Crystal & Space group & Case & Method & Surface energy of the lowest termination of (100) at the Nd-rich limit [J/m²] \\
\hline
Nd2Nb3Si4 & P21/c & face: (1 0 0), rich: Nd & r²SCAN & 1.39 \\